Crystal, Space group, Case, Theory, Result
Ag₂Zn₃ThTe₂O₁₂, "I4₁/acd, #142", -, r²SCAN, volume 12.9 Å³/atom
PbSnS2, P21/m, "temperature: 600, bands: hse06, carriers: electrons, doping: 19", "AMSET without the carriers' screening of phonons (r2SCAN's bands fitted to HSE06's, with spin-orbit coupling)", mobility of electrons at 600 K by AMSET 35 cm²/(V s); mobility of electrons at 600 K by AMSET along the second-best axis 34 cm²/(V s); share of polar phonons in the pure crystal's scattering of electrons at 600 K 95 %; rate at which polar phonons scatter electrons in the pure crystal at 600 K 118.0 per ps; mobility with 10¹⁹ electrons per cm³ at 600 K by AMSET 32 cm²/(V s); conductivity with 10¹⁹ electrons per cm³ at 600 K by AMSET 52 S/cm
Cs₃K₇Zn₄Sn₄Te₁₇, "R3m, #160", -, r2SCAN+rVV10, formation energy -0.81 eV/atom
ScGeTe3, R-3, -, r2SCAN+rVV10, net magnetic moment 0.00 μB/atom